TbCrSi in Pnma, (101) surface
functional: DFT-r2SCAN
surface energy: 1.31 J/m²

CaCu2In in Fm-3m, No. 225, (331) face
functional: DFT-r2SCAN
surface energy: 0.84 J/m²